Formula  Space group  Case  Method  Remark  ²⁵Mg quadrupolar coupling constant C_Q [MHz]  Spin density integrated over the atom's Voronoi cell [electrons]
MgO  Fm-3m  Ga on Mg's site next to Ga on Mg's site, charge -1, spin 1/2, about C2h symmetry, nucleus: Mg with 6 O at 2.07 to 2.12 Å, 4.23 Å from the atom with the most spin, mean of 2 alike  DD-PBE0 on HSE06 geometries  this charge is never the stable one  -2.11  0.004